Computed values

breakdown of Ir(CH2CHCH2)2 already adsorbed on iridium (211) into Ir(CH2CHCH2)* and CH2CHCH2* by rev-vdW-DF2 -> length of the breaking Ir-C bond in the transition state 2.45 Å, magnitude of the imaginary vibrational wavenumber at the saddle point, slab kept rigid 70 cm-1, net Bader charge of the adsorbate at the transition state -0.21 e, ΔZPE‡ (forward) -0.03 eV